Compound & Symmetry & System & Theory & Remark & Result \\
\hline
Mg$_{2}$STe & No. 156 & -2% biaxial strain in the (0001) plane & PBEsol & - & E$_{strain}$ 4.571 meV/atom; average in-plane stress (tensile positive) -1.374 GPa \\
AuCuSnBi & No. 156 & +2% biaxial strain in the (11-20) plane, other dimensions held & SevenNet-l3i5 (machine-learned potential) & - & E$_{strain}$ 8.598 meV/atom; average in-plane stress (tensile positive) 2.857 GPa \\
ZrTiN$_{2}$ & No. 12 & -3% uniaxial strain along [001] & PET-MAD-S 1.6 (machine-learned potential) & - & E$_{strain}$ 10.33 meV/atom; uniaxial stress (+ tensile, − compressive) -10.25 GPa \\
laitakarite (Bi$_{4}$Se$_{3}$) & - & +0.8% biaxial strain in the (0001) plane & PET-OMAD-S+D3(BJ) (machine-learned potential) & - & E$_{strain}$ 0.425 meV/atom; average in-plane stress (tensile positive) 0.317 GPa \\
SiO2 & Fd-3m & +2% biaxial strain in the (110) plane, other dimensions held & BKS (force field) & - & E$_{strain}$ 15.95 meV/atom; average in-plane stress (tensile positive) 7.279 GPa \\
PbSnSTe & No. 25 & +1% biaxial strain in the (001) plane, other dimensions held & r2SCAN & - & E$_{strain}$ 1.877 meV/atom; average in-plane stress (tensile positive) 0.981 GPa \\
Ge$_{2}$PBr & - & isolated sheet, -2% biaxial strain in its plane & MACE-MPA-0 (machine-learned potential) & - & E$_{strain}$ 4.393 meV/atom; mean in-plane stress (σ$_{xx}$ + σ$_{yy}$)/2 (negative in compression) -1.721 N/m \\
LiPd$_{2}$FeO$_{4}$ & No. 12 & +1% biaxial strain in the (010) plane & PET-OMat-S (machine-learned potential) & - & E$_{strain}$ 1.965 meV/atom; average in-plane stress (tensile positive) 2.801 GPa \\
Ge$_{3}$Si & No. 156 & +5.4% shear strain between [1-100] and [0001] & PBE & - & E$_{strain}$ 8.268 meV/atom; shear stress component 2.145 GPa \\
SnGeO$_{4}$ & No. 13 & -3.6% biaxial strain in the (100) plane & PET-OMAD-S (machine-learned potential) & - & E$_{strain}$ 27.65 meV/atom; average in-plane stress (tensile positive) -12.12 GPa \\
SnSi$_{4}$C$_{5}$ & No. 156 & +4.5% uniaxial strain along [11-20], other dimensions held & PET-OMAD-S+D3(BJ) (machine-learned potential) & - & E$_{strain}$ 26.53 meV/atom; uniaxial stress (+ tensile, − compressive) 16.22 GPa \\
Ge$_{3}$Si$_{5}$C$_{4}$ & No. 6 & +2.4% biaxial strain in the (100) plane, other dimensions held & r2SCAN & doubtful & E$_{strain}$ 12.94 meV/atom \\
NdZnSbO & P4/nmm & -0.75% biaxial strain in the (001) plane & MACE-MPA-0 (machine-learned potential) & - & E$_{strain}$ 0.988 meV/atom; average in-plane stress (tensile positive) -1.018 GPa \\
silver copper sulfide & No. 129 & +3.6% biaxial strain in the (100) plane & PET-MAD-S 1.6 (machine-learned potential) & - & E$_{strain}$ 12.42 meV/atom; average in-plane stress (tensile positive) 3.254 GPa \\
ZrSiS & P4/nmm & +0.5% biaxial strain in the (001) plane & LDA & - & E$_{strain}$ 0.675 meV/atom; average in-plane stress (tensile positive) 1.458 GPa \\
MgZnO$_{2}$ & No. 160 & -1% biaxial strain in the (10-10) plane & PET-MAD-S 1.6 (machine-learned potential) & - & E$_{strain}$ 1.499 meV/atom; average in-plane stress (tensile positive) -2.008 GPa \\